Computed values

[r2SCAN+rVV10] C₁₆H₁₀ClCuN₅O (P1̄, No. 2): conduction-band effective mass = 2.80 mₑ
[HSE06] Ba₂BiNpO₆ (C2/m, No. 12): theoretical direct band gap = 3.04 eV
[r2SCAN+rVV10] C₂₄H₁₈Cl₄N₂O₈ (P1̄, No. 2): shear modulus = 7.1 GPa, modulus of elasticity = 18.9 GPa, Poisson's coefficient ν = 0.32, density = 1.75 g/cm³, bulk modulus B = 15.9 GPa, universal anisotropy index A^U = 6.9
[r2SCAN] SrPdF₅ (C2/c, No. 15): density = 4.05 g/cm³